KNaTlPO4 (space group I-4) by WC (remark: doubtful: it includes the strain energy of another functional's geometry) -> mixing energy relative to Na2TlPO4 and K2TlPO4 in the I-42m structure -4.248 meV atom⁻¹